DFT results

- D022 VAl3 (I4/mmm), +1% biaxial strain in the (110) plane: MACE-MPA-0 (machine-learned potential) strain energy per atom 2.831 meV atom⁻¹, ⟨σ_∥⟩ (tension positive) 3.130 GPa
- Ir4CoAl5 (P4/mmm), +2.4% biaxial strain in the (001) plane, other dimensions held: DFT (PBEsol) (remark: doubtful: two programs disagree under PBEsol) strain energy per atom 23.49 meV atom⁻¹
- Cu2SiSe3 (Cc), +2.25% biaxial strain in the (010) plane: DFT (PBEsol) strain energy per atom 7.936 meV atom⁻¹, ⟨σ_∥⟩ (tension positive) 2.768 GPa
- UFe3B2 (P6/mmm), +4.5% biaxial strain in the (0001) plane, other dimensions held: hybrid DFT (HSE06) strain energy per atom 84.00 meV atom⁻¹, ⟨σ_∥⟩ (tension positive) 26.19 GPa